First-principles data

Crystal & Space group & Case & experiment & Theory & Remark & Result \\
\hline
CsKY₂Cd₂N₄ & I-42m & - & - & DFT-PBE & doubtful: it includes the strain energy of another functional's geometry & formation energy -0.33 eV/atom \\
chalcopyrite CdGeP2 & I-42d & (110) surface, 10.1 Å film & - & DFT-r2SCAN & doubtful: it includes the strain energy of another functional's geometry & surface energy 0.73 J/m2 \\
NaLi2N3O6 & Imm2 & - & - & DFT-PBE & - & mean electron effective mass 4.29 m_e \\
Mg₂GeSiN₄ & P2₁ & O(N) (site 4 of 4), 1 in 16 & - & vdW-DF & doubtful: it includes the strain energy of another functional's geometry & substitution energy -0.53 eV \\
SnSi4 & Cm & neutral Si vacancy (site 7 of 8), 30-atom cell, Si-rich & - & DFT-PBEsol & doubtful & formation energy 1.49 eV \\
Al₆PSb₃As₂ & Pm & - & - & DFT-r2SCAN & - & mean distance from As to its 4 nearest neighbours 2.499 Å; mean distance from Sb to its 4 nearest neighbours 2.631 Å \\
(1 0 0) distrontium copper trioxide surface & Immm & 7.1 Å film & - & PET-OMat-S (machine-learned potential) & - & surface energy 1.14 J/m2 \\
La3Al3N2O6 & Cm & neutral La vacancy (next to 1 N and 3 O), 28-atom cell, from the pure elements & - & DFT-r2SCAN & doubtful: it includes the strain energy of another functional's geometry & formation energy 10.34 eV \\
(0 1 0) Li₃Al₂GaO₆ surface & C2/m & 8.5 Å film & - & vdW-DF-C09 & - & ionization energy 6.13 eV \\
NiAs-type SnCu & - & - & - & DFT-r2SCAN & - & density of states within about 0.4 eV of the Fermi level 0.293 states/eV per atom \\
orthorhombic tridymite (silicon dioxide) & C222₁ & (1 1 0) facet, 13.2 Å film & SiO2 (amorphous): ionisation energy 9.4 eV & HSE06@PBE & - & ionization energy 7.89 eV \\
LaAuAl₃ & I4mm & - & - & SCAN & - & density of states within about 0.4 eV of the Fermi level 0.269 states/eV per atom \\
HfZrSiGeO₈ & I-4 & - & - & DFT-PBE & - & hole mass (harmonic mean over directions) 1.552 m_e; highest zone-centre vibration of the computed cell 815.6 cm⁻¹; energy of mixing from HfZrGe2O8 and HfZrSi2O8 in the I-4 structure 5.293 meV/atom \\
Ge₂CSi₇ & Cm & - & - & PET-OMAD-S (machine-learned potential) & - & volume 18.0 Å³/atom \\
CdZn2Te3 & P3m1 & neutral F interstitial, 24-atom cell & - & DFT-HSE06 & - & calculated widest gap near the Fermi level 1.732 eV; calculated gap between filled and empty levels 0.000 eV \\
(11-20) silver chromium disulfide surface & R3m & 5.3 Å film & - & DFT-r2SCAN & - & net magnetic moment 0.75 μB/atom \\
KNaI2 & R-3m & (11-20) surface, 7.1 Å film & - & DFT-r2SCAN & - & ionization energy 5.51 eV \\
dhcp Co & P63/mmc & - & Co (ε, hexagonal, P63/mmc): density 8800 kg/m³, or 8.8 g/cm³ & DFT-PBE & - & lattice constant a 2.496 Å; lattice constant c 8.107 Å; density 8.951 g/cm³; mean distance to the nearest neighbour 2.487 Å; shortest distance between two atoms 2.487 Å \\
(0 0 1) NbPS surface & Immm & 17.8 Å film & - & DFT (LDA) & - & work function 5.30 eV \\
Sr₂ZrTiO₆ & Fm-3m & - & - & MACE-MPA-0 (machine-learned potential) & doubtful: the cell and its end members may not have kept one structure & energy of mixing from SrTiO3 and SrZrO3 in the Pm-3m structure 4.362 meV/atom \\
Zn₂Cd₃S₄Te & I-4m2 & - & - & DFT-PBE & - & calculated widest gap near the Fermi level 0.414 eV; calculated gap between filled and empty levels 0.414 eV \\
(0001) ilmenite-type LN surface & R-3 & 13.9 Å film & LiNbO3 (R3c): electron affinity 1.5 eV & vdW-DF & - & electron affinity 2.78 eV \\
Ti₂TaNiPd₂Ge₃ & Amm2 & - & - & PET-OMat-S (machine-learned potential) & - & shear modulus (Hill average) 57.81 GPa; Young's modulus (Hill average) 154.7 GPa; highest zone-centre vibration of the computed cell 266.4 cm⁻¹; energy of mixing from Ti2TaPd3Ge3 and Ti2TaNi3Ge3 in the Amm2 structure 0.672 meV/atom; Poisson's ratio (Hill average) 0.338; longitudinal speed of sound in a polycrystal 5.060 km/s \\
scandium mononitride & - & (001) film, about 9 Å thick, with Al for the outermost Sc & - & DFT (LDA) & - & calculated smallest direct gap 0.443 eV \\